Calculated properties

amorphous SiO2 film surface carrying 4.1 fluorine atoms per nm², ligand transfer F* + SiCl3(CH3) → Cl* + SiFCl2(CH3), which hands Cl to a top Si atom (originally bonded to 3 O and 1 F), 1.45 nm² supercell / transition-state theory on ωB97M-V//r2SCAN+rVV10 (remark: r2SCAN+rVV10 missed its lab check on barriers; one patch of a glass that a learned potential made; the surface is metastable, as it has a lower form) / log10 of the reaction rate per free site (s⁻¹) from the gas at 1 Torr and 150 °C: -17.6 / log10 of the reaction rate per free site (s⁻¹) from the gas at 1 Torr and 250 °C: -14.2 / log10 of the reaction rate per free site (s⁻¹) from the gas at 1 Torr and 350 °C: -11.8 / lg(k/s⁻¹) at 150 °C, reactant already adsorbed: -11.9 / lg(k/s⁻¹) at 250 °C, reactant already adsorbed: -7.4 / lg(k/s⁻¹) at 350 °C, reactant already adsorbed: -4.4
Ge(110), with one H on each top Ge atom, etch step (*Ge)(*GeH)2GeBr + H2O(g) → (*Ge)(*GeH)GeBr(OH) + *GeH2 (H2O breaking the Ge-Ge chain bond), 1.36 nm² cell / transition-state theory on RPBE//r2SCAN+rVV10 (remark: r2SCAN+rVV10 missed its lab check on barriers) / log10 of the reaction rate per free site in s⁻¹ from the gas phase at 1 Torr and 25 °C: -43.5 / log10 of the reaction rate per free site in s⁻¹ from the gas phase at 1 Torr and 250 °C: -23.8 / log10 of the reaction rate per free site in s⁻¹ from the gas phase at 1 Torr and 600 °C: -13.1
Si(110), with one F on each top Si atom, etch step F2(g) → F (on the site's own Si and its neighbour Si) + F (on the site's own Si), with the surface's Si-Si parted (the first reaction of F2 near the Si-Si back bond of (*Si)(*SiF)SiF2; once the site has reacted with 1 F2), 1.25 nm² cell / transition-state theory on r2SCAN+rVV10 (remark: this method missed its lab check on barriers; another bond may react more easily) / log10 of the reaction rate per free site in s⁻¹ from the gas phase at 1 Torr and 25 °C: 5.0 / log10 of the reaction rate per free site in s⁻¹ from the gas phase at 1 Torr and 250 °C: 4.3 / log10 of the reaction rate per free site in s⁻¹ from the gas phase at 1 Torr and 600 °C: 4.2 / log10 of the rate constant in s⁻¹ for passage from the adsorbed state through the TS at 25 °C: 11.5 / log10 of the rate constant in s⁻¹ for passage from the adsorbed state through the TS at 250 °C: 11.8